Simulation summary

Calculations on FeAl2O4 in Fd-3m with r2SCAN+D3 (remark: D3 may have made this false) yield an E_f of -2.77 eV/atom. Measurements on it find a formation enthalpy of -1947.7 kJ/mol, or -2.8838 eV/atom (hercynite, 298 K).